compound; system; functional; remark; relative energy (wurtzite phase = 0) [meV per formula unit]
B-Lu codoped zincblende AlN with 4.17% and 4.17% of the cations replaced, respectively; zero stress, one Al44B2Lu2N48 special quasirandom structure (SQS); DFT (r2SCAN); not checked against measurements; 54.1
AlN, layered hexagonal, buckling suppressed by constraint, cation-site dopants Be (4.17%) and Si (4.17%); zero stress, one Al44Be2Si2N48 special quasirandom structure (SQS); HSE06 on r²SCAN+rVV10 geometries; not checked against measurements; 237.7